monoclinic ZrO2 [P21/c], Ru on Zr's site, charge +2, spin 1, about C1 symmetry, nucleus: O with 1 Ru at 2.03 Å and 3 Zr at 2.23 to 2.40 Å, 2.03 Å from the atom with the most spin | HSE06 (remark: the ground state is unsure) | a_iso(¹⁷O): -5.34 MHz | anisotropic ¹⁷O hyperfine coupling constant b (A∥ = a + 2b): 5.32 MHz | oxygen-17 quadrupole coupling constant (QCC): -6.09 MHz | electric field gradient asymmetry parameter: 0.34 | Voronoi atomic spin population ρ: 0.079 electrons | l = 0 projected spin population in the atom's PAW sphere: 0.002 electrons
InGaZnO4 [P2/m], Zn on Ga's site next to a vacancy of Ga, with its cations ordered, net spin 1 μB at charge -1 and 0 μB at charge -2 | HSE06 (remark: one charge is never the lowest (negative U); the spin is unsure; the pair isn't bound at some charges; such energies were too low in their lab check) | vertical photoionization energy for electron emission from charge state -2: 2.28 eV | vertical emission energy for radiative hole capture at charge state -2: 0.74 eV
NiSi [Pnma], P migration by the interstitial mechanism, at rest P takes a site of Si and pushes that atom out | r2SCAN+rVV10 on rescaled r2SCAN geometries (remark: not checked against measurements; the lowest interstitial has a host atom off its site, which may take a high barrier to reach; in the undisturbed crystal it would dissolve less, bind to vacancies much more strongly and perhaps move faster; reaching this path from the most stable site may cost more) | activation energy for migration along [010] neglecting zero-point energy: 1.62 eV | migration energy Em along [010] including r2SCAN ZPE: 1.61 eV
unmodified titanium (0001), ordered monolayer of the phosphonic acid C10H6F17O3P (R-PO(OH)2 → RPO3H* + ½ H2, R = 1H,1H,2H,2H-perfluorodecyl), packing density 3.37 molecules/nm², 1 per supercell | rev-vdW-DF2 (remark: r2SCAN+rVV10's magnetism here may be an artefact; a packing with broken molecules is lower, so the layer may not last; without spin, though the layer may be magnetic) | number of gauche dihedrals in the tail chains: 0 per cell | average number of molecule–surface bonds: 6 per molecule | mean bond length between adsorbate O and surface Ti: 2.30 Å